{"formula": "antipolar orthorhombic (Pbca) ZrO2 with Al on 12.5% of the cation sites and compensating vacancies on 3.12% of the O sites, with the dopants clustered on neighbouring sites", "case": "relaxed lattice, Zr₂₈Al₄O₆₂ simulation cell", "xc": "r²SCAN+rVV10", "mean atomic charge of Al from Bader analysis [e]": 2.59, "mean atomic charge of Zr from Bader analysis [e]": 2.68, "mean atomic charge of O from Bader analysis [e]": -1.38}
{"formula": "lithium and hafnium co-doped AlN, hexagonal BN-like polymorph with planarity enforced, 8.33% and 16.7% of cation sites respectively", "case": "unstressed, disorder represented by a single Al₃₆Hf₈Li₄N₄₈ quasirandom cell", "xc": "r²SCAN+rVV10", "mean atomic charge of Al from Bader analysis [e]": 2.52, "mean atomic charge of Hf from Bader analysis [e]": 2.35, "mean atomic charge of Li from Bader analysis [e]": 0.88, "mean atomic charge of N from Bader analysis [e]": -2.35}
{"formula": "zinc and hafnium co-doped AlN, hexagonal BN-like polymorph with planarity enforced, 8.33% and 8.33% of cation sites respectively", "case": "film constrained in plane to the (0001) net of the wurtzite phase, equibiaxial strain 0%, alloy modeled by one Al₄₀Zn₄Hf₄N₄₈ SQS", "xc": "r²SCAN+rVV10", "mean atomic charge of Al from Bader analysis [e]": 2.52, "mean atomic charge of Zn from Bader analysis [e]": 1.12, "mean atomic charge of Hf from Bader analysis [e]": 2.33, "mean atomic charge of N from Bader analysis [e]": -2.39}